Computed values

Zn diffusion in the Rh bulk / RPBE (remark: the same calculation in r2SCAN missed its lab check) / energy penalty for substitutional occupancy by Zn relative to its most stable state there: 0.00 eV / relative energy of the substitutional Zn–vacancy pair on Rh sites, referenced to the most stable Zn state there: 1.65 eV
Zn diffusion along the coincidence interface of Ru(0001) with Si-terminated 3C-SiC(111), matched at 4:3 surface cells, rotated by 30°, SiC strained by 1.4% and 1.4% / RPBE (remark: the same calculation in r2SCAN missed its lab check; an idealized interface) / energy penalty for substitutional occupancy by Zn relative to its most stable state there: 0.00 eV / relative energy of the substitutional Zn–vacancy pair on Ru sites, referenced to the most stable Zn state there: 1.76 eV / energy of the Zn interstitial/interstitialcy relative to the lowest-energy Zn configuration there: 2.87 eV
Zn diffusion in the Mo bulk / RPBE (remark: the same calculation in r2SCAN missed its lab check) / energy penalty for substitutional occupancy by Zn relative to its most stable state there: 0.00 eV / relative energy of the substitutional Zn–vacancy pair on Mo sites, referenced to the most stable Zn state there: 2.59 eV